Computed values

crystal; method; result
Ag contact to GaAs(110) with 3 monolayers of interfacial ZnSe; LDA; "Φ_Bn 1.26 eV; ideal work of separation 1.21 J/m2"
Y3Si5 on Si, La first, 1/3 Sn in plane 1, doped to 2.5 × 10²⁰ cm⁻³; PBEsol interface lineup with HSE06 bulk band edges including spin-orbit coupling; Φ_Bn 0.537 eV
Zn/Si(110) contact with its 2-plane ZnS interlayer capped by P on the Zn side; r2SCAN; Φ_Bn 1.15 eV
Ir/Si(1 ML)/GaP(110); PBE; "Φ_Bn 1.39 eV; log10 of the midgap density of states 13.77 per eV and cm²; ideal work of separation 2.74 J/m2"